DFT results

## Mo1 O2 Rb2 S2(001) slab (C2/c), 4.2 Å film
optB88-vdW results
remark: doubtful: it includes the strain energy of another functional's geometry
surface energy σ: 0.3 J m-2

## Al1 Co3 Ge2 Ti2 W1 (Pm)
HSE06 results
magnetic moment per atom: 0.3 μB/atom

## Cu1 In3 Ir2 Mg3(10-10) slab (P-62m), 19.8 Å film
PBEsol results
workfunction: 4.2 eV

## Ca3Cu2Ni2As4 (P-3m1), neutral Ni vacancy, 33-atom cell, from the pure elements
LDA results
remark: doubtful: it includes the strain energy of another functional's geometry
formation energy E_f: 1.2 eV